At the r²SCAN level, the Au-Ag compound AuAg (P$\bar{3}$m1) shows an average volume per atom of 17.4 Å3/atom.
At the LDA level, ordered Si$_{0.75}$Ge$_{0.25}$N (Pm) shows a direction-averaged optical dielectric constant of 5.497 and a polarization-averaged long-wavelength refractive index of 2.345.
At the r²SCAN level, YInP$_{2}$O$_{8}$ (I$\bar{4}$m2) shows an electron band mass of 0.53 m_0.
According to GFN1-xTB (tight binding), α-Sn (Fd$\bar{3}$m) ((110) in-plane biaxial strain of +0.5%) has an E(ε) − E(0) of 0.562 meV atom⁻¹ and an average in-plane stress (σ$_{xx}$ + σ$_{yy}$)/2 (tensile > 0) of 0.484 GPa.